We ran ωB97X-D3(BJ) on gaseous SiCl4(NHMe2)⁺ (doublet, in loosely held pieces, cation of: tetrachloro(dimethylamine)silicon) and found that its d_min(Si–Cl) is 1.989 Å and its silicon–nitrogen distance is 3.879 Å.